A Cl atom (bonded to Ti, and to Al of the surface; Cl-Ti 2.66 Å, Cl-surface Al 2.21 Å; one of 2 alike) of intact adsorbed TiCl4 on clean α-Al2O3(0001) (surface coverage 0.73 nm⁻²) was studied in r2SCAN ΔSCF on r2SCAN+rVV10 geometries (remark: its lab check passed, but had no case like this; partly dissociated, with a bond stretched by over 18%), where its core-level Cl 2p3/2 binding energy (from the vacuum level of the adsorbate-free surface, calibrated to one measured line) equals 204.17 eV.
In in place of one Rh atom 0.8 Å below the Si-terminated MnP-type RhSi(011) surface (axes b < a < c, In relaxes off the site) was studied in RPBE on rescaled rev-vdW-DF2 geometries (remark: the same calculation in rev-vdW-DF2 missed its lab check on pure metals), where its substitution energy (In taken from gaseous InH3 minus 3/2 H2, Rh returned to solid Rh) equals -0.10 eV.